The recoil ejection of OH from the surface of non-crystalline HfO$_{2}$ carrying OH at 6.7 nm⁻² (whole OH group kicked along the outward surface normal, 2 O–Hf bonds to the surface, group's O atom 1.41 Å below the topmost atom, 1.19 nm² cell, 0 K) was studied in HSE06 on r2SCAN geometries (remark: not checked against measurements; a learned potential made the glass), where its unrelaxed binding energy of OH (cost of removal as a neutral unit, all atoms fixed) equals 6.29 eV. Within r2SCAN + Landauer transport, Ag at the symmetric (11$\bar{2}$1)[1$\bar{1}$00] tilt GB in Ru (hcp) (replacing Ru, 2.39 solute atoms per nm²) (remark: this method missed its lab check on pure metals' clean boundaries; may not be converged) is found to have a segregation-induced change in GB specific resistance of 0.114 fΩ m², an areal resistance of 0.510 fΩ m², a mean probability of electron backscattering at the interface of 44.4 % and a Landauer G/A of 0.8712 ×10¹⁵ S/m².